- Ga3AlP3As [P3m1, no. 156]: rSCAN calculated band gap 1.42 eV